First-principles data

Calculations on one CO molecule in amorphous SiBCN with 8% H (modelled as Si28B24N54C8H10) with r2SCAN+rVV10 (remark: not checked against measurements; the glass is a bond-switching model; for the intact gas, which may also react with the glass; may be too low, as a cell with no path isn't counted; in some cells counted from a lower form of the glass) yield a median of E_TS − E_min for diffusion over 4 cells (TS: highest point of the easiest path through the glass, min: lowest-energy site) of 1.49 eV and a diffusion barrier including zero-point energy, from the lowest-energy site to the top of the easiest path through the glass (median over 4 cells) of 1.50 eV.
Calculations on one N2 molecule in methyl-terminated OSG (SiCOH) with Me/Si ≈ 0.33 (Si30C10O55H30 cell) (at one cell's bottleneck, centred 1.34 Å from the nearest atom of the undisturbed glass, closest contact N to H 2.47 Å) with r2SCAN on r2SCAN+rVV10 geometries (remark: not checked against measurements; the glass is a bond-switching model; a structure isn't fully relaxed) yield an activation energy for diffusion, from the most stable site to the top of the easiest path through the glass of 0.77 eV.
With rev-vdW-DF2 on r2SCAN+rVV10 geometries, we obtain for one triplet O2 molecule in normal-density amorphous SiO2 generated by bond switching (at one cell's bottleneck, in a ring of 7 Si and 7 O atoms, centred 2.46 Å from the nearest atom of the undisturbed glass, closest contact O to O 2.52 Å) (remark: the same calculation in r2SCAN+rVV10 missed its lab check on average over such films; the glass is a bond-switching model; the search can miss sites where the gas takes an electron or reacts; a structure isn't fully relaxed) an activation energy for diffusion, from the most stable site to the top of the easiest path through the glass of 0.78 eV.
Calculations on one Kr atom in a-SiCN:H with 21 at.% H (modeled as Si46N32C26H28) with PBE0-D3(BJ) on r2SCAN+rVV10 geometries (remark: not checked against measurements; the glass is a bond-switching model; in some cells counted from a lower form of the glass) yield a median of E_TS − E_min for diffusion over 5 cells (TS: highest point of the easiest path through the glass, min: lowest-energy site) of 2.96 eV.
Calculations on one NO molecule in Si4O5N2 in the amorphous state with PBE0-D3(BJ) on r2SCAN+rVV10 geometries (remark: not checked against measurements; a learned potential made the glass; the search can miss sites where the gas takes an electron or reacts; in some cells a structure isn't fully relaxed) yield a median of E_TS − E_min for diffusion over 5 cells (TS: highest point of the easiest path through the glass, min: lowest-energy site) of 1.74 eV.
Calculations on one H2 molecule in amorphous TiSi2O6 with rev-vdW-DF2 on r2SCAN+rVV10 geometries (remark: not checked against measurements; a learned potential made the glass; in some cells counted from a lower form of the glass) yield a median of E_TS − E_min for diffusion over 5 cells (TS: highest point of the easiest path through the glass, min: lowest-energy site) of 0.56 eV.
Calculations on one He atom in Al2SiO5 in the amorphous state (at one cell's bottleneck, in a ring of 3 Al, 2 Si and 5 O atoms, centred 1.78 Å from the nearest atom of the undisturbed glass, closest contact He to O 2.06 Å) with r2SCAN+rVV10 (remark: not checked against measurements; a learned potential made the glass; counted from a lower form of the glass) yield an activation energy for diffusion, from the most stable site to the top of the easiest path through the glass of 1.02 eV.